DFT results

[optB88-vdW//r2SCAN+rVV10] bare Cu(111) surface, HfCl4 adsorbed on a full inhibitor layer of phenylphosphonic acid (bound by PhPO3H2 → PC6H6O3* + ½ H2; 4.7 per nm²), 1.48 nm² cell (remark: not checked against measurements): adsorption energy for molecular (undissociated) adsorption, negative if favorable = -0.51 eV